With HSEsol, we obtain for a gold-for-tin substitution in hexagonal Cu₃Sn [P6₃/mmc] (25% Au-doped) a near-Fermi-level density of states (DOS, window half-width ≈ 0.4 eV) of 0.218 states/eV per atom.
Calculations on orthorhombic Ba₂SrRuO₅ [Immm] with DFT (PBEsol) yield a magnetic moment per atom of 0.06 Bohr magnetons per atom.
Calculations on a niobium-for-tantalum substitution (site 2 of 2) in monoclinic Ta₃Mo₈ [C2/m] (1 in every 9 substituted) with PET-OMAD-S (machine-learned potential) yield a substitution energy E_sub of 0.16 eV.
With HSE06 hybrid DFT, we obtain for Pb2SeTe [I41/amd] a formation energy from the elements of -0.52 eV atom⁻¹.
Calculations on a (001)-oriented surface of monoclinic AuAgSn₂ [P2₁/m] (film 21.1 angstroms in thickness) with r2SCAN+SOC (remark: doubtful) yield a near-Fermi-level density of states (DOS, window half-width ≈ 0.2 eV) of 0.366 states/eV per atom.
Calculations on a cadmium-for-indium substitution in 3R-AgInO₂ (1 in every 7 substituted) with AM05 (remark: doubtful: it includes the strain energy of another functional's geometry) yield a substitution energy E_sub of 2.33 eV.
With DFT (PBEsol), we obtain for rhombohedral CsAcTe₂ [R3̄m] a calculated band-gap energy of 1.73 eV.
Calculations on C49 TiSi₂ with TPSS yield a near-Fermi-level density of states (DOS, window half-width ≈ 0.4 eV) of 0.287 states/eV per atom.
Calculations on a (112̄0)-oriented surface of trigonal CdZn₃S₂Te₂ [P3m1] (film 6.2 angstroms in thickness) with r2SCAN meta-GGA yield an IP of 5.80 eV.
Calculations on a (010)-oriented surface of orthorhombic TiRu₃Al₂ [Cmmm] (film 6.3 angstroms in thickness) with DFT (PBEsol) yield a near-Fermi-level density of states (DOS, window half-width ≈ 0.2 eV) of 0.894 states/eV per atom.
Calculations on a bismuth-for-arsenic substitution (site 2 of 3) in rhombohedral Ga₄Al₂PAs₅ [R3] (1 in every 20 substituted) with HSE06 hybrid DFT yield a calculated max. energy gap near EF of 1.579 eV and a calculated occupied-unoccupied gap of 1.579 eV.
Calculations on a zirconium-for-titanium substitution (next to 3 Al, 12 Mn and 1 Ti) in trigonal Ti₃Mn₈Al [P3m1] (1 in every 9 substituted) with EV93 yield a near-Fermi-level density of states (DOS, window half-width ≈ 0.4 eV) of 1.139 states/eV per atom.
Calculations on a (101)-oriented surface of tetragonal PtGaSi [P4/nmm] (film 10.1 angstroms in thickness) with DFT (PBEsol) yield an E_surf of 1.06 J m-2.
With HSE06 hybrid DFT, we obtain for a (110)-oriented surface of tetragonal Mg₃Sc₄Hf [P4/mmm] (film 4.5 angstroms in thickness) a calculated band-gap energy of 0.00 eV.
Calculations on cubic LaSm₃N₄ [Pm3̄m] with DFT (PBEsol) yield a volume per atom of 16.1 Å^3/atom.
Calculations on a (112̄0)-oriented surface of rhombohedral Sc₄Pd₂AuIn [R3̄m] (film 7.1 angstroms in thickness) with HSE06 hybrid DFT yield a near-Fermi-level density of states (DOS, window half-width ≈ 0.2 eV) of 0.655 states/eV per atom.